First-principles data

According to B3LYP-D4/C-PCM with no outer waters, [Ga(C3H4N2)(OH)(H2O)4]²⁺(aq) (octahedral, singlet, ligand bound by 1 ring N, protonated at ring N; ligand, in any protonation state: imidazole) has a highest ν_harm of 3819 cm⁻¹.
At the B3LYP-D4/C-PCM with no outer waters level, [Si(C6H5O3)(OH)3]⁰(aq) (tetrahedral, singlet, ligand bound by 1 phenolic O; ligand, in any protonation state: maltolate) shows a highest ν_harm of 3824 cm⁻¹.